HSE06 ΔSCF on r2SCAN+rVV10 geometries gives an N atom (in C11H24N3Zr; bonded to 2 C and Zr; N-C 1.44 to 1.45 Å, N-Zr 2.04 Å) of reacted ZrCp(NMe2)3 (turned into C11H24N3Zr (with H from the slab, on O)) on amorphous SiO2 with a surface OH density of 4.1 nm⁻² (surface concentration Γ = 0.69 nm⁻²) (remark: its lab check passed, but had no case like this; one small patch, and a learned potential made the glass; the surface is metastable, as it has a lower form; other products may be lower) a core-level N 1s binding energy (from the vacuum level of the adsorbate-free surface, calibrated to one measured line) of 402.97 eV.
HISS gives interstitial oxygen (O_i) in indium gallium zinc oxide (InGaZnO4) (P2/m) (ordered cations, spin moment of 0 μB in the +2 charge state and 1 μB in the +1 charge state) (remark: one vibration describes it poorly; the carrier changes its orbital on the way; such barriers missed their lab check, and real ones can be far lower) a classical capture barrier from the configuration-coordinate curves (hole capture at charge +1) of 1.14 eV.